When Hf4NbS10 (hafnium niobium sulfide) (C2/m, No. 12) is calculated with r²SCAN+D3(BJ), the average volume per atom is 21.7 Å3/atom.